DFT results

Calculations on Mn₃Pt₂ [P4/mmm, No. 123] (+2% uniaxial strain along [100]) with PET-OMat-S (machine-learned potential) (remark: not the ground state) yield a lowest zone-center optical phonon frequency (negative if imaginary) of 44.00 1/cm. Calculations on CdGaAlSTe₂Se [P1, No. 1] with TM yield an E_form of -0.5 eV/atom. Calculations on ZnWS₄ [P2/c, No. 13] with optB88-vdW yield a cell volume per atom of 21 Å³/atom. With DFT (r2SCAN), we obtain for V₆RuMo [P4/mmm, No. 123] a phonon contribution to the basal-plane electrical resistivity at room temperature of 12.43 micro-ohm cm, a c-axis electron-phonon resistivity at room temperature of 11.96 micro-ohm cm, an electron-phonon coupling constant λ of 0.501 and an electron MFP at room temperature of 5.842 nm. With PBEsol+DMFT, we obtain for Mn2Co3Al [Cmmm] (+2.25% biaxial strain in the (100) plane, other dimensions held) a highest long-lived on-site d-electron moment in the paramagnetic (PM) phase of 3.345 μB and a maximum instantaneous local moment of a d shell of 3.548 μB. With HSE06+D3(BJ), we obtain for ordered Al₂S₂Te₀.₅Se₀.₅ [Cm, No. 8] (-3% biaxial strain in the (100) plane) a calculated smallest direct gap of 1.683 eV, a total energy per atom referenced to zero strain of 20.95 meV/atom and an average in-plane stress (tensile positive) of -5.543 GPa. With DFT (r2SCAN), we obtain for EuTi₂Ir₂ [I4/mmm, No. 139] (on the lattice of CaTi2Ir2) a density of states within about 0.2 eV of the Fermi energy of 1.104 states/eV per atom, a spin polarisation in the vicinity of the Fermi level of 46.39 % and a maximum spin magnetic moment on a single atom of 6.839 μB. Calculations on ordered Hf₀.₇₅Zr₀.₂₅C [P4/mmm, No. 123] with MS1 yield a cell volume per atom of 13 Å³/atom.